Computed values

diamond cubic Si (Fd-3m), Sn on Si's site next to interstitial H, charge 0, spin 1/2, about C3v symmetry, nucleus: H with 1 Si at 1.56 Å, part of the defect, 4.39 Å from the atom with the most spin by r2SCAN on HSE06 geometries (remark: this charge is never the stable one; sensitive to the k-mesh; rough, as it's sensitive to the k-mesh) → ¹H Fermi contact coupling 145 MHz, electron–nuclear dipolar coupling A_dip of ¹H (A∥ = A_iso + 2A_dip) 0.18 MHz
dissociative (e,2e) reaction of gas-phase IrBr₃ leading to neutral IrBr₂ and the Br⁺ ion by PBE0-D3(BJ)//ωB97X-D3(BJ) (remark: not checked against measurements) → 0 K thermochemical limit for the reaction 13.91 eV
the gas-phase oxidative addition MoHCp(CO)2 + NH3 → MoH2(NH2)Cp(CO)2 by r2SCAN-D4//ωB97X-D3(BJ) (remark: the same calculation in ωB97M-V missed its lab check on activation energies) → activation enthalpy at 298 K relative to the separated reactants on the singlet surface 6.3 kJ/mol
clean W(110), reaction Ru(EtCp)2 → C14H17Ru* + H* (by C-H scission; Ru(EtCp)2 = bis(ethylcyclopentadienyl)ruthenium) at a full inhibitor layer of butylphosphonic acid (bound by BuPO3H2 → PC4H10O3* + ½ H2; 5.4 per nm²), less one molecule per cell,, 1.48 nm² cell, gas at 10 Pa by transition-state theory on r2SCAN+rVV10 (remark: not checked against measurements; an unconfirmed saddle; assumes that the H is carried off; the reference layer relaxed to a lower form; with estimated vibrations) → lg(r_net / s⁻¹) per site, competing pathways excluded, T = 150 °C -14.6, lg(r_net / s⁻¹) per site, competing pathways excluded, T = 250 °C -12.2, lg(r_net / s⁻¹) per site, competing pathways excluded, T = 350 °C -10.5